Simulation summary

La6BiAs5 (C2/m) / r²SCAN+rVV10 / electronic DOS at the Fermi energy: 0.037 per eV per atom
IrMo2B2 (P4/mbm, tetragonal) / r2SCAN / electronic DOS at the Fermi energy: 0.37 per eV per atom
Al4Pd2YSr (Amm2, orthorhombic) / r2SCAN / electronic DOS at the Fermi energy: 0.49 per eV per atom
AuAgMgY (F-43m, cubic) / r2SCAN / electronic DOS at the Fermi energy: 0.54 per eV per atom
GaRe4Ti5 (P4/mmm, tetragonal) / r2SCAN / electronic DOS at the Fermi energy: 0.63 per eV per atom
MgZn13 (Fm-3c) / r2SCAN / electronic DOS at the Fermi energy: 0.12 per eV per atom
CuAgTl2Br5 (Cmc2_1, orthorhombic) / r²SCAN+U+rVV10 / electronic DOS at the Fermi energy: 0.54 per eV per atom
Zn2Ag2Ca (I4/mmm, tetragonal) / r2SCAN / electronic DOS at the Fermi energy: 0.43 per eV per atom
Ag4Ba2GeSb3 (P-4m2, tetragonal) / r²SCAN+rVV10 / electronic DOS at the Fermi energy: 0.34 per eV per atom
RhGaLi4O6 (C2, monoclinic) / r2SCAN / electronic DOS at the Fermi energy: 0.23 per eV per atom
Nb2Mn4Al3C3 (C2/c) / r2SCAN / electronic DOS at the Fermi energy: 0.42 per eV per atom
Ir2EuGe2 (I4/mmm, tetragonal) / r2SCAN / electronic DOS at the Fermi energy: 0.47 per eV per atom
In3ZnBa (I4mm, tetragonal) / r2SCAN / electronic DOS at the Fermi energy: 0.37 per eV per atom
SnRh5Mg2Si2 (P4/mbm, tetragonal) / r2SCAN / electronic DOS at the Fermi energy: 0.24 per eV per atom
ReCaRa2O6 (Fm-3m, cubic) / r2SCAN / electronic DOS at the Fermi energy: 0.34 per eV per atom
Al3Ta5C (P6_3/mcm, hexagonal) / r2SCAN / electronic DOS at the Fermi energy: 0.30 per eV per atom
Au14InSb (Amm2) / r2SCAN / electronic DOS at the Fermi energy: 0.29 per eV per atom
Nb5Pd4As4 (I4/m) / r2SCAN / electronic DOS at the Fermi energy: 0.41 per eV per atom
InAuSr2 (P4/mmm, tetragonal) / r2SCAN / electronic DOS at the Fermi energy: 0.66 per eV per atom
Pt3SrAs (P4mm, tetragonal) / r2SCAN / electronic DOS at the Fermi energy: 0.62 per eV per atom
Ba2Sr6Pt (Fm-3m) / r2SCAN / electronic DOS at the Fermi energy: 0.70 per eV per atom
YLa2Se3 (Fddd, orthorhombic) / r²SCAN+rVV10 / electronic DOS at the Fermi energy: 0.56 per eV per atom
ScRhPtSn (F-43m) / r2SCAN / electronic DOS at the Fermi energy: 0.56 per eV per atom
ZnCoTi (Cmcm, orthorhombic) / r2SCAN / electronic DOS at the Fermi energy: 0.53 per eV per atom